Cd₃S₂Se₂Zn in Pmm2 | PET-OMat-S+D3(BJ) (machine-learned potential) | modulus of rigidity (Hill average) 17.85 GPa | Young's modulus E in the Hill approximation 48.47 GPa | excess enthalpy over a mechanical mixture of Pmm2 Cd₃ZnSe₄ and Pmm2 Cd₃ZnS₄ 7.348 meV per atom
CsK3I2Br2 in I4/mmm | GGA-PBE | modulus of rigidity (Hill average) 5.49 GPa | Young's modulus E in the Hill approximation 14.06 GPa | C11 23.31 GPa | C12 3.49 GPa | C13 4.01 GPa | C33 27.04 GPa
ordered SrTe₀.₅Se₀.₅ in P4/mmm | WC | modulus of rigidity (Hill average) 24.86 GPa | Young's modulus E in the Hill approximation 61.81 GPa | ν (Hill average) 0.243 | isotropic aggregate VP 3.911 km s⁻¹ | polycrystalline transverse sound velocity 2.279 km s⁻¹ | Debye temperature from elastic wave velocities 234.4 K
Al₃InMg₃O₁₂Sc₂ in Cm | SevenNet-0 (machine-learned potential) | modulus of rigidity (Hill average) 64.18 GPa | Young's modulus E in the Hill approximation 169.2 GPa | highest Γ-point phonon frequency of the simulation cell 683.8 cm^-1 | excess enthalpy over a mechanical mixture of R3m InAlMgO₄ and R3m ScAlMgO₄ 6.601 meV per atom | ν (Hill average) 0.318 | isotropic aggregate VP 7.886 km s⁻¹